| crystal | symmetry | case | method | remark | net magnetization [Bohr magnetons per atom] | experiment |
|---|---|---|---|---|---|---|
| LaMnGe | P4/nmm | -1% uniaxial strain along [001] | PBEsol | - | 0.6 | - |
| Ca2Co2CuO5 | Amm2 | -1% biaxial strain in the (001) plane | r2SCAN | - | 0.5 | - |
| Cr5Rh | P4/mmm | - | PBEsol | doubtful | 0.3 | - |
| MnFe3PtNi3 | Cm | +2.4% shear strain between [010] and [001] | PBEsol | not the ground state | 1.5 | - |
| La2NiPtO6 | C2/m | spins parallel | LDA+U | - | 0.2 | - |
| TlAgMnSnI6 | R3 | - | r2SCAN | - | 0.5 | - |
| Ni7CuN2 | P4/mmm | on the lattice of Mn7CuN2 | PBEsol | - | 0.2 | - |
| Co2Ag3Al3 | P4/mmm | - | HSE06 | - | 0.4 | - |
| Ca2CrI6 | P-31m | at 1 GPa | rev-vdW-DF2 | - | 0.4 | - |
| PbNi2Cl6 | P-31m | - | PBEsol+SOC | - | 0.4 | - |
| NiTeMoO6 | P2_12_12 | - | rVV10 | not the ground state | 0.2 | - |
| MoVTe4 | P-3m1 | +1% biaxial strain in the (0001) plane | HSE06 | - | 0.2 | - |
| CoCrS2Br2 | - | sheet, +2% uniaxial strain along a shortest lattice vector | PBEsol | - | 0.5 | - |
| C16H28CuN2O2 | C2/c | -2.25% biaxial strain in the (100) plane | r²SCAN+D3(BJ) | - | 0.0 | - |
| Fe | Fm-3m | spins parallel | MS-B86bl | - | 0.8 | Fe (phase not stated): saturation moment per atom 2.22 μB (bulk crystalline) |
| RhNi3Cu4 | I4/mmm | at 15 GPa | r2SCAN | - | 0.2 | - |
| Co3Ni2AgIn2 | R3m | - | LDA | - | 0.6 | - |
| Co5Ni | Cmmm | -0.8% uniaxial strain along [100] | v2-sregTM | - | 1.5 | - |
| K2FeSe2O6 | R-3m | - | PBEsol+SOC | - | 0.4 | - |
| CsCl-type FeAl | - | - | LDA | - | 0.3 | - |
| FeAlSn | I4mm | +2.25% biaxial strain in the (001) plane, other dimensions held | PBEsol | - | 0.3 | - |
| LuNi5 | P6/mmm | +1% uniaxial strain along [0001] | HSE06 | doubtful: the run may have ended in a false, metastable or unconverged electronic or spin state | 0.4 | - |
| Mo2Ir3Co3 | P-6m2 | - | PBEsol | - | 0.2 | - |
| Co2Cu4AgPt | Pmm2 | - | r2SCAN | - | 0.5 | - |
| MnBiO3 | Pm-3m | - | TASK | - | 0.8 | MnBiO3 (perovskite): saturation moment per atom 0.72 μB |
| UIrSb | F-43m | - | r²SCAN+SOC | - | 0.6 | - |
| FePd3Ag | Cmcm | - | HSE06 | - | 0.8 | - |
| CrCo4Ga3 | P4/mmm | - | TASK | - | 0.5 | CoCr0.25Ga0.75 (alloy): saturation moment per atom 0.35 μB (0 K, quenched, bulk magnetic measurements) |
| CsKUBr6 | F-43m | - | r2SCAN | - | 0.2 | - |
| Co5Ni3 | Cmmm | - | PBEsol | - | 1.2 | - |
| NiGeS3 | P-31m | - | r²SCAN+rVV10 | - | 0.2 | - |
| BaVNiP2 | I-4m2 | - | PBEsol | - | 0.2 | - |